TiZnTe₄ (titanium zinc telluride) (P2/m), neutral Zn vacancy defect, 24-atom simulation cell / PBEsol / mean outward shift of the defect site's first shell of neighbours: -0.090 Å / largest shift of a host atom: 0.175 Å
Mg3ZnO4 (Pmm2), Cl substituting for O (site 4 of 4), 1 in 16 / SCAN (remark: doubtful: it includes the strain energy of another functional's geometry) / substitution energy: 4.93 eV
tetragonal molybdenum(IV) oxide(100) surface, 9.3 Å thick film / MACE-MPA-0 (machine-learned potential) / surface energy: 1.13 J/m²
CaTi₂O₅ (calcium titanium oxide) (Pmmn), (010) surface, 17.6 Å thick film / PBE / mean distance to the nearest neighbour: 1.883 Å / distance between the film's outermost nuclei: 16.12 Å / shortest distance between two atoms: 1.710 Å